Simulation summary

[RPBE] Al3Ni2 (P-3m1), F substituting for Ni in an off-center position (remark: not checked against measurements; a lower pair with a displaced host atom isn't counted): formation energy relative to the most stable F site in the extreme Ni-rich limit, where a native defect has zero formation energy = 0.25 eV